First-principles data

r2SCAN meta-GGA gives Cs2PbF5 (Immm) a plasma frequency of 1.52 eV, a rms Fermi velocity of 3.94 ×10⁵ m/s, a resistivity times mean free path of 83.4 ×10⁻¹⁶ Ω m², a lowest plasma frequency of 0.06 eV, a highest plasma frequency of 2.64 eV and a resistivity times mean free path along best axis of 27.9 ×10⁻¹⁶ Ω m².
r2SCAN meta-GGA gives BaMg2Ge (P4/nmm) a states at the Fermi level of 0.21 per eV per atom.
r2SCAN meta-GGA predicts that VCrAlC (P-6m2) has a plasma frequency of 2.23 eV, a rms Fermi velocity of 2.33 ×10⁵ m/s, a resistivity times mean free path of 25.3 ×10⁻¹⁶ Ω m², a lowest plasma frequency of 0.93 eV, a highest plasma frequency of 2.65 eV and a resistivity times mean free path along best axis of 18.3 ×10⁻¹⁶ Ω m².
r2SCAN meta-GGA predicts that Ag2F3 (C2/c) has a net magnetic moment of 0.00 μB per atom.
r2SCAN meta-GGA gives Ra2LaAmO6 (I4/m) a hole mass (in the ab plane) of 9.4 m_e and a hole mass (along c) of 12 m_e.
r2SCAN meta-GGA gives La2Ni4GeAs3 (P-4m2) a volume of 17.0 Å³ per atom.
r2SCAN meta-GGA gives ScTaC (Pmmn) a states at the Fermi level per eV per atom of its element (Sc 3d) of 0.31, a states at the Fermi level per eV per atom of its element (Ta 5d) of 0.49 and a states at the Fermi level per eV per atom of its element (C 2p) of 0.062.
r2SCAN meta-GGA predicts that Sr2Au4GaAl3 (P-4m2) has a width of hyperbolic range of 0.00 eV and a mean interband ε2 from 800 to 2500 nm of 47.